Calculated properties

the Σ33 (441)[1-10] symmetric tilt grain boundary in rock-salt MgO was studied in GGA-PBEsol (remark: from thin grains and few k-points, so it can be tenths of an eV off), where its highest filled level measured from the bulk valence band maximum equals 0.99 eV and its lowest unoccupied level relative to the bulk CBM equals -0.96 eV.
the Σ11 (441)/(-2-25)[1-10] asymmetric tilt grain boundary in diamond-cubic Si was studied in r²SCAN (remark: from thin grains and few k-points, so it can be tenths of an eV off), where its highest filled level measured from the bulk valence band maximum equals -0.04 eV and its lowest unoccupied level relative to the bulk CBM equals -0.08 eV.
Within r²SCAN, the Σ9 (221)[1-10] symmetric tilt grain boundary in diamond-cubic C (remark: from thin grains and few k-points, so it can be tenths of an eV off) is found to have a highest filled level measured from the bulk valence band maximum of -0.18 eV and a lowest unoccupied level relative to the bulk CBM of -0.06 eV.